{"formula": "wurtzite-derived Zn3WN4", "case": "O dopant on a N site", "xc": "the study of a defect in HSE06 (with r²SCAN+rVV10's lattice and size correction)", "defect's acceptor level by HSE06, above the valence-band top [eV]": 3.68, "defect's deepest level by HSE06, from the nearer band edge [eV]": 0.77, "dopant donor level below the conduction-band bottom, by HSE06 [eV]": 0.77}
{"formula": "Bi2GeO5", "sg": "Cmc2_1, no. 36", "xc": "r2SCAN meta-GGA", "density [g/cm³]": 8.09, "energy above competing phases [meV/atom]": 9, "cohesive energy [eV/atom]": 4.36}